silicon-I, hydrogen in an interstitial position next to a substitutional palladium impurity, N↑ − N↓ equivalent to 0 μB at q = +1 and 1 μB at q = 0; HISS (remark: such values missed their lab check); vertical emission energy if radiative (electron capture at charge +1) 0.73 eV; vertical photoionization energy (electron release from charge 0) 0.99 eV; vertical emission energy if radiative (hole capture at charge 0) 0.43 eV; vertical photoionization energy (hole release from charge +1) 0.69 eV
monoclinic hafnium dioxide, silver-for-hafnium substitution, N↑ − N↓ equivalent to 0 μB at q = -1 and 1 μB at q = -2; DD-r2SCAN (remark: the host also self-traps holes; such values missed their lab check); vertical emission energy if radiative (hole capture at charge -2) 1.20 eV; vertical photoionization energy (hole release from charge -1) 3.69 eV
α-quartz SiO2 (space group P3221), P on Si's site next to a vacancy of O, net spin 0 μB at charge +3 and 1 μB at charge +2, in a metastable form at charge +3; HSE (remark: the pair isn't bound at some charges; an unsure charge correction; such energies were too low in their lab check); vertical emission energy if radiative (electron capture at charge +3) 4.13 eV; vertical photoionization energy (hole release from charge +3) 3.69 eV
wurtzite GaN (space group P63mc), Sr on Ga's site, net spin 2 μB at charge +1 and 1 μB at charge 0; r²SCAN (remark: one charge would lose its carrier to a band; such energies were too low in their lab check); vertical emission energy if radiative (electron capture at charge +1) 2.15 eV; vertical photoionization energy (hole release from charge +1) 0.21 eV